| compound | case | theory | remark | segregation energy from its most stable site in bulk Rh (negative if bound) (most stable site) [eV] |
|---|---|---|---|---|
| N solute at the fcc Rh Σ3 (111)[1$\bar{1}$0] STGB (coherent twin) | 1.33 at/nm² of solute | GGA-PBEsol | the same calculation in r2SCAN missed its lab check; the solute's site lies off the boundary plane | -0.01 |